[r²SCAN] ordered ZrSe0.75S0.25 (space group Pm-3m, #221): lowest zone-centre optic mode frequency (negative when imaginary) = -157.3 cm^-1
[GGA-PBEsol] Mg2SnTiO6 (space group Pmm2, #25): density = 3.946 g cm⁻³, mean NN distance = 1.926 Å, lattice parameter along the a axis = 3.700 Å, b lattice parameter = 7.408 Å, length of lattice vector c = 4.778 Å, mean bond length between the Mg site and its 12 nearest neighbours = 2.700 Å
[GGA-PBE] HfReS2Te2 (space group Imm2), -2% biaxial strain in the (001) plane: lattice parameter along the a axis = 6.755 Å, b lattice parameter = 7.994 Å, length of lattice vector c = 10.91 Å, density = 7.711 g cm⁻³, mean NN distance = 2.544 Å, d_min(Hf–first shell) = 2.439 Å
[PET-OMAD-S (machine-learned potential)] WMo3N4 (space group C2/m) (remark: without LO-TO splitting): highest Γ-point phonon frequency = 630 cm^-1
[PET-OMat-S (machine-learned potential)] Ta2NbCN2 (space group Cm), Cm order with 67% unlike pairs: Voigt–Reuss–Hill shear modulus = 159.1 GPa, E_VRH = 402.5 GPa, ω_max(Γ) of the simulation cell = 722.7 cm^-1, total-energy difference E − E(ordered Pm) = 4.650 meV atom⁻¹
[r²SCAN] Ba2HfRuO6 (space group Fm-3m), -0.75% uniaxial strain along [001]: density = 7.978 g cm⁻³, mean NN distance = 2.185 Å, d_min(Hf–first shell) = 2.055 Å, distance from hafnium to the furthest atom in its first coordination sphere = 2.073 Å, mean transverse normal strain = 0.175 %
[HSE] half-Heusler YNiBi (space group F-43m): calculated smallest direct gap = 1.446 eV
[WC] WMo5 (space group P2/m, #10), uniaxial strain ε = -1.5% along [100]: DOS within ~0.2 eV of EF = 0.589 states/eV per atom
[GGA-PBE] β-Sn3N4: mean atomic volume = 17.2 Å³ per atom
[r²SCAN] MnNi (space group Amm2), +1% uniaxial strain along [010]: magnetization M = 0.00 μ_B/atom
[r²SCAN] NaCl-type NaI: lattice parameter along the a axis = 6.446 Å, density = 3.717 g cm⁻³, mean NN distance = 3.223 Å, d_min(Na–first shell) = 3.223 Å, distance from sodium to the furthest atom in its first coordination sphere = 3.223 Å; vs lab value: a = 6.46 Å (rock-salt (B1), 298 K), density 3.667 g/cm³ (cubic, 298 K)
[r²SCAN] LiFeP (space group P4/nmm, #129), uniaxial strain ε = -3% along [001]: DOS within ~0.2 eV of EF = 0.463 states/eV per atom, strain energy per atom = 3.991 meV atom⁻¹, uniaxial normal stress (compression negative) = -3.382 GPa
[DFT-LDA] ZrW2 (space group Fd-3m, #227), (001) biaxial strain, ε = -1.2%: DOS within ~0.2 eV of EF = 0.481 states/eV per atom
[MACE-MPA-0+D3(BJ) (machine-learned potential)] Ga2SeS (space group P3m1): Voigt–Reuss–Hill shear modulus = 21.89 GPa, E_VRH = 54.52 GPa, c11 = 103.7 GPa, c12 = 32.36 GPa, c13 = 9.33 GPa, c33 = 45.94 GPa
[GGA-PBE] Rb2Pd3Te4 (space group Fddd, #70), uniaxial strain ε = +3% along [100]: distance from tellurium to the furthest atom in its first coordination sphere = 2.660 Å, mean transverse normal strain = -1.171 %
[GGA-PBEsol] YSc (space group P-6m2, #187): mean atomic volume = 27.3 Å³ per atom
[SevenNet-l3i5 (machine-learned potential)] Ni9GaAl2 (space group P4/mmm, #123) (remark: without LO-TO splitting): highest Γ-point phonon frequency = 313 cm^-1
[PBE+U] Li5VP2O9 (space group I4/mcm): highest spin moment of any atom = 1.880 μB
[PBE+D3(BJ)] BiSbSeTe2 (space group P21/m): mean atomic volume = 30.6 Å³ per atom
[r²SCAN] InGa2AlSb4 (space group R3m), +1.5% biaxial strain in the (0001) plane: strain energy per atom = 4.566 meV atom⁻¹, avg. in-plane stress (+ = tension) = 1.572 GPa
[PBE0] Ba3ZnP2S (space group P4/mmm), at 1 GPa: calculated electronic band gap = 1.56 eV
[DFT-LDA] AlIn2Ga3N6 (space group Cm, #8), uniaxial strain ε = +0.5% along [100]: directional harmonic mean hole mass ⟨1/mh*⟩⁻¹ = 0.384 m_0, strain energy per atom = 0.227 meV atom⁻¹, uniaxial normal stress (compression negative) = 1.181 GPa
[GGA-PBEsol] YRu2Si2 (space group I4/mmm, #139) (remark: without LO-TO splitting): highest Γ-point phonon frequency = 403 cm^-1
[GGA-PBEsol] Sr2RuSnO6 (space group P4/mmm, #123) (remark: doubtful): mean atomic volume = 12.6 Å³ per atom